thermal ALD of Rh on Rh(100) from Rh(C2H4)2Cp, then O2, doses: 10 Pa for 2 s then 100 Pa for 10 s, with 5 s purges by a mean-field microkinetic model on rev-vdW-DF2 (worse than guessing on published processes) (remark: this model missed its lab check; the precursor already loosens a ligand as it lands; the model has no sink for the precursor's carbon, so any that stays limits growth; saturation is unsure, as dense layers rebuild the surface; self-limited growth) => net Rh atom uptake per ALD cycle at 200 °C 2.0 atoms/nm², net Rh atom uptake per ALD cycle at 300 °C 2.0 atoms/nm², net Rh atom uptake per ALD cycle at 400 °C 2.2 atoms/nm²